| Formula | Symmetry | Case | Theory | Remark | Result |
|---|---|---|---|---|---|
| MgCd2Zn2S5 | Cm | - | GGA-PBEsol | - | direction-averaged hole mass m_h (harmonic mean) 0.421 m₀; shear modulus (VRH average) 22.89 GPa; Hill Young's modulus E_H 61.57 GPa; isotropic Poisson ratio (VRH) 0.345; v_L (polycrystal) 4.861 km/s |
| ZnIn2Se2S2 | Cmm2 | - | r²SCAN | - | direction-averaged hole mass m_h (harmonic mean) 0.396 m₀; shear modulus (VRH average) 22.71 GPa; Hill Young's modulus E_H 58.04 GPa; maximum zone-centre phonon frequency ω_max of the modelled cell 317.7 cm-1; enthalpy of mixing ΔH_mix from the P-42m end members ZnIn₂Se₄ and ZnIn₂S₄ 2.901 meV per atom; isotropic Poisson ratio (VRH) 0.278 |
| strontium calcium tungsten oxide (SrCaW₂O₈) | P2 | - | r²SCAN | - | direction-averaged hole mass m_h (harmonic mean) 2.140 m₀; shear modulus (VRH average) 37.86 GPa; Hill Young's modulus E_H 99.13 GPa; maximum zone-centre phonon frequency ω_max of the modelled cell 904.8 cm-1; enthalpy of mixing ΔH_mix from the P2/c end members SrWO₄ and CaWO₄ 8.728 meV per atom; isotropic Poisson ratio (VRH) 0.309 |
| Al4 As3 Ga1 Sb2 | I-4m2 | - | r2SCAN-L | - | direction-averaged hole mass m_h (harmonic mean) 0.210 m₀ |
| scandium copper silver oxide (Sc₄Cu₃AgO₈) | R-3m | - | r²SCAN | - | direction-averaged hole mass m_h (harmonic mean) 1.005 m₀; enthalpy of mixing ΔH_mix from the R-3m end members ScCuO₂ and ScAgO₂ 12.76 meV per atom |
| ordered Ba₀.₂₅Sr₀.₇₅Po | Pm-3m | - | GGA-PBEsol | - | direction-averaged hole mass m_h (harmonic mean) 0.243 m₀; shear modulus (VRH average) 17.78 GPa; Hill Young's modulus E_H 44.70 GPa; maximum zone-centre phonon frequency ω_max of the modelled cell 111.0 cm-1; enthalpy of mixing ΔH_mix from the Fm-3m end members BaPo and SrPo 14.41 meV per atom; isotropic Poisson ratio (VRH) 0.257 |
| As1 F5 O1 Rb2 | I4mm | - | GGA-PBEsol | doubtful | direction-averaged hole mass m_h (harmonic mean) 4.065 m₀ |
| cesium potassium silver antimonide (CsKAgSb) | Ama2 | - | r2SCAN+D3(BJ) | doubtful | direction-averaged hole mass m_h (harmonic mean) 2.080 m₀ |
| barium strontium calcium selenide (BaSrCa₆Se₈) | Imm2 | - | LDA | - | direction-averaged hole mass m_h (harmonic mean) 0.396 m₀ |
| Fe1 P1 Se1 | P2₁/c | - | r²SCAN | doubtful: the gap is so narrow that the bands may be inverted | direction-averaged hole mass m_h (harmonic mean) 1.074 m₀ |
| RbCuH2 | Fd-3m | - | GGA-PBEsol | - | direction-averaged hole mass m_h (harmonic mean) 0.685 m₀; shear modulus (VRH average) 24.58 GPa; Hill Young's modulus E_H 61.54 GPa; isotropic Poisson ratio (VRH) 0.252; v_L (polycrystal) 4.122 km/s; polycrystalline shear wave velocity 2.373 km/s |
| USb2O6 | C2/m | sheet, 1 layer | LDA | doubtful | direction-averaged hole mass m_h (harmonic mean) 2.378 m₀ |
| Al2 Ga3 P3 Sb2 | Imm2 | - | r²SCAN | - | direction-averaged hole mass m_h (harmonic mean) 0.263 m₀ |
| magnesium zirconium selenide (MgZrSe₂) | P6₃/mmc | - | LDA | doubtful: the gap is so narrow that the bands may be inverted | direction-averaged hole mass m_h (harmonic mean) 0.343 m₀ |
| ordered Ga₀.₂Al₀.₈N | Immm | - | r²SCAN | - | direction-averaged hole mass m_h (harmonic mean) 0.670 m₀ |
| Li4 Pb1 S4 Se2 Sn1 | Cm | - | HSE06 | - | direction-averaged hole mass m_h (harmonic mean) 0.844 m₀; enthalpy of mixing ΔH_mix from the Cmc21 end members Li₂SnS₂Se and Li₂PbS₂Se -0.146 meV per atom |
| ordered Mg₀.₂Zn₀.₈O | Immm | - | TASK | doubtful | direction-averaged hole mass m_h (harmonic mean) 1.055 m₀ |
| ordered Cs₀.₆₂₅Na₀.₃₇₅Te | Cm | - | SG4 | doubtful: the cells may differ in a second way, such as a distortion that only some of them made, so their differences needn't come from the stated change | direction-averaged hole mass m_h (harmonic mean) 0.570 m₀ |
| Ag1 Cu1 Hg1 S4 Si1 | Pc | - | r²SCAN | - | direction-averaged hole mass m_h (harmonic mean) 0.569 m₀; enthalpy of mixing ΔH_mix from the Pmn21 end members Cu₂HgSiS₄ and Ag₂HgSiS₄ 2.773 meV per atom |
| Ga2GeTe | I-42d | - | GLLB-SC | - | direction-averaged hole mass m_h (harmonic mean) 0.084 m₀ |
| SiBiTe3 | P-31m | - | LDA | - | direction-averaged hole mass m_h (harmonic mean) 0.284 m₀ |
| ordered CuTe₀.₅Se₁.₅ | Cc | - | WC | doubtful | direction-averaged hole mass m_h (harmonic mean) 0.900 m₀ |
| MgCd2S2Te | P3m1 | - | PBEsol+D3 | doubtful: the gap is so narrow that the bands may be inverted | direction-averaged hole mass m_h (harmonic mean) 0.207 m₀ |
| titanite-type CaAlSiO₄F | - | - | GGA-PBEsol | - | direction-averaged hole mass m_h (harmonic mean) 2.858 m₀; shear modulus (VRH average) 76.99 GPa; Hill Young's modulus E_H 193.1 GPa; isotropic Poisson ratio (VRH) 0.254; v_L (polycrystal) 8.254 km/s; polycrystalline shear wave velocity 4.738 km/s |